Simulation summary

* wurtzite ZnO, O_i defect, charge +1, spin 1/2, about C1 symmetry, nucleus: Zn with 4 O at 1.92 to 2.10 Å, 2.1 Å from the atom with the most spin: hybrid DFT (HSE06) ⁶⁷Zn quadrupolar coupling constant CQ 42.5 MHz, electric field gradient asymmetry parameter 0.11, integrated spin magnetization in the atom's Voronoi volume 0.014 electrons, net s-electron spin within the atom's projector augmented-wave sphere -0.002 electrons, Np↑ − Np↓ in the atom's PAW sphere 0.004 electrons, Nd↑ − Nd↓ in the atom's PAW sphere 0.014 electrons